DFT results

## ScInAl$_2$N$_4$ (C2/m), lead at the aluminum position, substituted fraction x = 1/8
SCAN+rVV10 results
cell spin magnetic moment: 0.999 Bohr magnetons
maximum site-projected spin moment: 0.258 Bohr magnetons

## Mg$_5$MnS$_6$ (C2/m), neutral interstitial fluorine atom, 36-atom supercell
DFT (PBEsol) results
cell spin magnetic moment: 14 Bohr magnetons
maximum site-projected spin moment: 4.286 Bohr magnetons

## SnNb$_2$MoS$_8$ (P3m1), antimony at the niobium position (site 2 of 2), substituted fraction x = 1/6
rVV10 results
remark: doubtful
cell spin magnetic moment: 0.612 Bohr magnetons

## LiSrP (P$\bar{6}$m2), lanthanum at the strontium position, substituted fraction x = 1/8
optPBE-vdW results
cell spin magnetic moment: 1 Bohr magnetons
maximum site-projected spin moment: 0.097 Bohr magnetons

## Sr$_2$ZnNSb (P2$_1$/m), aluminum at the zinc position, substituted fraction x = 1/8
BLYP results
remark: doubtful
cell spin magnetic moment: 0.063 Bohr magnetons
maximum site-projected spin moment: 0.001 Bohr magnetons

## Bi2S3O12 (C2/c), H substituting for O (site 1 of 6), 1 in 24
vdW-DF-cx results
cell spin magnetic moment: 1 Bohr magnetons
maximum site-projected spin moment: 0.657 Bohr magnetons

## InAl$_4$AsSb$_4$ (R3m), neutral missing antimony atom (site 2 of 4), 70-atom supercell
SCAN+rVV10 results
remark: doubtful: the moment doesn't fit the electron count, so bands are partly filled on this k-mesh
cell spin magnetic moment: 0.500 Bohr magnetons
maximum site-projected spin moment: 0.080 Bohr magnetons

## Ba$_3$In$_2$WO$_9$ (P$\bar{3}$m1), neutral missing barium atom (site 1 of 2), 45-atom supercell
DFT (r2SCAN) results
cell spin magnetic moment: 2 Bohr magnetons
maximum site-projected spin moment: 0.299 Bohr magnetons

## ordered GaAs$_{0.5}$Sb$_{0.5}$ (Pmn2$_1$), iron at the gallium position (next to 1 As and 3 Sb), substituted fraction x = 1/16
DFT (r2SCAN) results
remark: doubtful: the moment doesn't fit the electron count, so bands are partly filled on this k-mesh
cell spin magnetic moment: 4.778 Bohr magnetons
maximum site-projected spin moment: 3.462 Bohr magnetons

## HfSnO$_4$ (Pmmm), bismuth at the hafnium position (site 2 of 2), substituted fraction x = 1/4
DFT (PBEsol) results
remark: doubtful
cell spin magnetic moment: 0.347 Bohr magnetons
maximum site-projected spin moment: 0.056 Bohr magnetons

## Ba$_2$UCuO$_6$ (I4/m), sulfur at the oxygen position (4-fold site), substituted fraction x = 1/18
DFT (PBEsol) results
remark: doubtful: the moment doesn't fit the electron count, so bands are partly filled on this k-mesh
cell spin magnetic moment: 2.625 Bohr magnetons
maximum site-projected spin moment: 0.517 Bohr magnetons

## ZrMo$_2$O$_8$ (zirconium molybdate) (C2/m), scandium at the zirconium position, substituted fraction x = 1/4
MS1 results
cell spin magnetic moment: 1 Bohr magnetons
maximum site-projected spin moment: 0.095 Bohr magnetons

## Mg$_2$InSbN$_4$ (Pmn2$_1$), silver at the magnesium position, substituted fraction x = 1/16
r²SCAN+rVV10 results
cell spin magnetic moment: 1 Bohr magnetons
maximum site-projected spin moment: 0.259 Bohr magnetons

## FrTe (Pbam), antimony at the tellurium position, substituted fraction x = 1/16
mTASK results
cell spin magnetic moment: 1.003 Bohr magnetons
maximum site-projected spin moment: 0.320 Bohr magnetons

## delafossite CuGaO2 (R-3m), Na substituting for Ga, 7.69% Na
DFT (r2SCAN) results
cell spin magnetic moment: 2 Bohr magnetons
maximum site-projected spin moment: 0.173 Bohr magnetons

## GeSb$_2$Te$_4$ (GST124) (R3m), cobalt at the germanium position, substituted fraction x = 1/4
rev-vdW-DF2 results
remark: doubtful: the moment doesn't fit the electron count, so bands are partly filled on this k-mesh
cell spin magnetic moment: 2.344 Bohr magnetons
maximum site-projected spin moment: 1.440 Bohr magnetons

## NaLaTi$_2$O$_6$ (sodium lanthanum titanate) (R3), neutral missing titanium atom (site 1 of 2), 40-atom supercell
DFT (r2SCAN) results
cell spin magnetic moment: 4 Bohr magnetons
maximum site-projected spin moment: 0.797 Bohr magnetons

## Ca2Ru3O8 (P1), Ir substituting for Ru (site 2 of 3), 1 in 6
SCAN results
remark: doubtful
cell spin magnetic moment: 5.001 Bohr magnetons
maximum site-projected spin moment: 1.503 Bohr magnetons

## InGaN2 (Cc), Cd substituting for In (site 1 of 2), 1 in 12
N12 results
remark: doubtful: the moment doesn't fit the electron count, so bands are partly filled on this k-mesh
cell spin magnetic moment: 0.515 Bohr magnetons
maximum site-projected spin moment: 0.096 Bohr magnetons

## ordered ZnS$_{0.5}$Te$_{0.5}$ (P3m1), antimony at the zinc position (site 1 of 8), substituted fraction x = 1/24
r²SCAN+D3(BJ)-ATM results
cell spin magnetic moment: 1 Bohr magnetons
maximum site-projected spin moment: 0.334 Bohr magnetons

## VSe$_5$, titanium at the vanadium position in a sheet, substituted fraction x = 1/6
hybrid DFT (HSE06) results
cell spin magnetic moment: 4.834 Bohr magnetons
maximum site-projected spin moment: 1.412 Bohr magnetons

## YScAlN3 (P3m1), Zn substituting for Al (site 1 of 2), 1 in 8
DFT (r2SCAN) results
remark: doubtful: the moment doesn't fit the electron count, so bands are partly filled on this k-mesh
cell spin magnetic moment: 0.811 Bohr magnetons
maximum site-projected spin moment: 0.083 Bohr magnetons

## Li17CoO18 (R3m), far pair
DFT (PBEsol) results
remark: doubtful: the cell isn't fully relaxed
cell spin magnetic moment: 4 Bohr magnetons
maximum site-projected spin moment: 2.650 Bohr magnetons
pairwise interaction energy ΔE$_{int}$ (positive = repulsive): -3.423 eV

## NiAs-type barium oxide, lutetium at the barium position, x_Lu = 4.17%
vdW-DF-cx results
remark: doubtful
cell spin magnetic moment: 0.247 Bohr magnetons
maximum site-projected spin moment: 0.016 Bohr magnetons

## β-mercury sulfide (F$\bar{4}$3m), iridium at the mercury position, substituted fraction x = 1/16
DFT (r2SCAN) results
remark: doubtful: the moment doesn't fit the electron count, so bands are partly filled on this k-mesh
cell spin magnetic moment: 2.037 Bohr magnetons
maximum site-projected spin moment: 0.979 Bohr magnetons

## Mn2Ga2S5 (P-3m1), neutral Ga vacancy, 36-atom cell
r²SCAN+rVV10 results
remark: not the ground state
cell spin magnetic moment: 37 Bohr magnetons
maximum site-projected spin moment: 4.412 Bohr magnetons

## ordered Cs$_2$S$_{0.5}$Se$_{0.5}$ (R$\bar{3}$m), chlorine at the sulfur position, substituted fraction x = 1/4
DFT (PBEsol) results
remark: doubtful: the moment doesn't fit the electron count, so bands are partly filled on this k-mesh
cell spin magnetic moment: 0.750 Bohr magnetons
maximum site-projected spin moment: 0.013 Bohr magnetons

## Ga$_4$Al$_4$Te$_3$Se$_5$ (P3m1), arsenic at the tellurium position (site 1 of 3), substituted fraction x = 1/9
r²SCAN+rVV10 results
remark: doubtful
cell spin magnetic moment: 0.335 Bohr magnetons
maximum site-projected spin moment: 0.049 Bohr magnetons

## Zn$_3$V$_2$O$_8$ (zinc orthovanadate) (Cmce), tellurium at the vanadium position, substituted fraction x = 1/4
mBEEF results
cell spin magnetic moment: 0.998 Bohr magnetons
maximum site-projected spin moment: 0.304 Bohr magnetons

## BaCoSO (P2$_1$/m), lanthanum at the barium position, substituted fraction x = 1/8
DFT (PBEsol) results
remark: doubtful
cell spin magnetic moment: 0.130 Bohr magnetons
maximum site-projected spin moment: 1.687 Bohr magnetons

## rhombohedral sodium niobate (R3c), neutral interstitial fluorine atom, 40-atom supercell
DFT (r2SCAN) results
cell spin magnetic moment: 1 Bohr magnetons
maximum site-projected spin moment: 0.521 Bohr magnetons

## Sn$_4$PtS$_{10}$ (P$\bar{3}$m1), neutral missing tin atom (site 1 of 2), 45-atom supercell
DFT (PBEsol) results
remark: doubtful
cell spin magnetic moment: 0.000 Bohr magnetons
maximum site-projected spin moment: 0.000 Bohr magnetons